DFT results

SrMgNi₄ (F4̄3m) / DFT-r2SCAN / enthalpy of formation: 0.0 eV/atom
Nb5IrPt4 (P4/mmm), 193Ir Mössbauer spectrum / DFT-r2SCAN / Ir IS vs. Ir metal: 1.18 mm/s
MnPd₅In₂ (Fmmm) / DFT-r2SCAN / stiffness coefficient c11: 181 GPa / stiffness coefficient c12: 146 GPa / stiffness coefficient c13: 96.7 GPa / stiffness coefficient c22: 172 GPa / stiffness coefficient c23: 125 GPa / stiffness coefficient c33: 222 GPa
PdPtAgIn (F4̄3m) / DFT-r2SCAN / mean Bader basin volume V_Bader of Pd: 16.8 Å³ / mean Bader basin volume V_Bader of Pt: 19.9 Å³ / mean Bader basin volume V_Bader of Ag: 15.3 Å³ / mean Bader basin volume V_Bader of In: 14.8 Å³
YbMn2Sb2 (P-3m1) / r2SCAN+rVV10 / color coordinate L*: 69 / colour parameter a*: 0.00 / CIE b*: -3 / chroma C*: 3
PbNb(PO4)2 (C2/m) / DFT-r2SCAN / cell volume per atom: 14 Å^3/atom
BiMn₂PtO₈ (Cmmm) / r2SCAN+U / D(E_F) with spin-orbit interaction: 0.09 per eV per atom
KPaV₂O₈ (P3̄m1) / DFT-r2SCAN / K 3p PDOS per atom integrated over occupied states: 6.0 / occupied K 3p band center relative to the valence band maximum: -10.93 eV / Pa 6d PDOS per atom integrated over occupied states: 1.5 / occupied Pa 6d band center relative to the valence band maximum: -2.87 eV / Pa 5f PDOS per atom integrated over occupied states: 1.5 / occupied Pa 5f band center relative to the valence band maximum: -1.86 eV